According to DFT-r2SCAN, B4 Cr2 Ta1 in Immm has a computed VBM–CBM gap of 0.00 eV.